First-principles data

Q: What does r²SCAN give for orthorhombic SrFeHf2N4 (#63)?
A: The net magnetization is 0.0 μB/atom.

Task: estimate the r2SCAN+rVV10 result for rhombohedral Rb4BiPu3Se8 (#166).
Answer: net magnetization 0.9 μB/atom

Task: estimate the r2SCAN+U result for triclinic MgCr2Sb2(PO4)4 (#2).
Answer: net magnetization 0.3 μB/atom

Task: estimate the r²SCAN result for monoclinic Sr2EuAmO6 (#14).
Answer: net magnetization 1.0 μB/atom